First-principles data

According to r²SCAN, v_Ca^0 (12-fold site) in Ca3Ag2Al9 (space group C2/m) (28-atom cell, from the pure elements) has a formation enthalpy of 2.72 eV.